zinc-blende GaAs (space group F-43m), N on As's site next to Si on Ga's site, charge -1, Cs symmetry, local vibrational mode: the 5th highest of 5 / DFT-r2SCAN (remark: may lie within the host's longitudinal optical band) / harmonic frequency: 289 cm^-1
the aqueous cleavage of the Sn-O bond of Sn(OH)3-OSn(OH)3 (a cluster model of SnO2) by F⁻, 6 further explicit waters, etchant at 1 mol/L, a path on which the metal first binds the new group / PBE0-D3(BJ)/SMD//B3LYP-D4 (remark: this method missed its lab check; the change with temperature is unreliable; rough, as its top isn't a saddle; the metal has fewer neighbors than in many solids, so may react far more easily than its film; the metal may hold too few waters; ωB97M-V's barriers on metals are below measured ones; forms with a further bridge, which can be much lower, were left out) / log10 of the per-bond transition state theory rate in s⁻¹ at 80 °C in 1 M etchant: 6.7